DFT results

| compound | space group | case | functional | vibrational energy ħω of F in the fixed host (lowest of three modes) [meV] | vibrational energy ħω of F in the fixed host (middle of three modes) [meV] | vibrational energy ħω of F in the fixed host (highest of three modes) [meV] |
|---|---|---|---|---|---|---|
| zirconium boride | P6/mmm, no. 191 | fluorine trapped by the zirconium vacancy, F at a site neighboring 1 B | r2SCAN | 43 | 48 | 48 |